First-principles data

Calculations on Li₂ZnSn (F4̄3m, No. 216) with SevenNet-0 (machine-learned potential) yield a bulk modulus K of 40 GPa.
With MACE-MPA-0 (machine-learned potential), we obtain for Ti2RuNiBi2 (I-42d) a bulk modulus K of 120 GPa.
With MACE-MPA-0 (machine-learned potential), we obtain for CaLaNi4Ge4 (P4/mmm) a bulk modulus K of 89 GPa.
Calculations on Cu₄In₃Bi (C2/c, No. 15) with PET-MAD-S 1.6 (machine-learned potential) yield a bulk modulus K of 78 GPa.
With GGA-PBEsol, we obtain for Au5Li (P-62m) a bulk modulus K of 139 GPa.
Calculations on Hg₂Zn₃Se₃Te₂ (Cm, No. 8) with MACE-MPA-0 (machine-learned potential) yield a bulk modulus K of 44 GPa.
With PET-OMat-S (machine-learned potential), we obtain for TaIr₅ (C2/m, No. 12) a bulk modulus K of 313 GPa.
With PET-MAD-S 1.6 (machine-learned potential), we obtain for HfCdMg2 (P4/mmm) (on the lattice of TiCdMg2) a bulk modulus K of 81 GPa.
With GGA-PBEsol, we obtain for WRhNi₂ (I4/mmm, No. 139) a bulk modulus K of 285 GPa.
With MACE-MPA-0 (machine-learned potential), we obtain for YLuC₃N₆ (R3, No. 146) a bulk modulus K of 90 GPa.
Calculations on Na₂AlF₆ (P3̄m1, No. 164) (at 15 GPa) with GGA-PBEsol yield a bulk modulus K of 119 GPa.
Calculations on Pu₂Au₂In (P4/mbm, No. 127) with PET-OMat-S (machine-learned potential) (remark: not the ground state) yield a bulk modulus K of 68 GPa.